Computed values

* one Mo adatom on freestanding perfect 1H-MoS<sub>2</sub> monolayer with the in-plane lattice expanded by 2% biaxially: HSE06+rVV10 on r²SCAN+rVV10 geometries (remark: not checked against measurements; a trap on the path costs more to leave; assumes that the spin changes freely) penetration barrier through the sheet from the landing site 0.80 eV
* alpha-quartz SiO<sub>2</sub> (space group P3<sub>2</sub>21), F<sub>i</sub>, charge 0, spin 1/2, about C1 symmetry, nucleus: Si with 1 F at 1.62 Å and 4 O at 1.62 to 2.04 Å, 2.04 Å from the atom with the most spin: DFT-HSE06 integrated spin magnetization in the atom's Voronoi volume -0.009 electrons, site-projected net spin of s character (PAW sphere) -0.001 electrons, p-orbital spin population in the atom's PAW sphere -0.004 electrons, d-orbital spin population in the atom's PAW sphere -0.003 electrons